Computed values

r²SCAN+rVV10 predicts that a C atom (bonded to 3 H and Ga; one of 3 alike) of intact adsorbed GaMe3 on α-cristobalite SiO2(101) with 2.4 OSiMe3 and 2.4 OH per nm² (coverage 0.61 per nm²) (remark: one of several forms of this termination) has a length of the C–H bond of 1.09 Å, a length of the C–Ga bond of 1.98 Å and a height along the surface normal, measured from the adsorbate-free slab's topmost heavy atom of -0.4 Å.